Computed values

At the PET-MAD-S 1.6 (machine-learned potential) level, MoRh2Al (space group P4/mmm) shows an elastic constant C44 of 135.6 GPa, a Poisson's ratio (Hill average) of 0.270, a longitudinal speed of sound in a polycrystal of 6.022 km/s, a transverse speed of sound in a polycrystal of 3.383 km/s and an elastic Debye temperature of 466.0 K.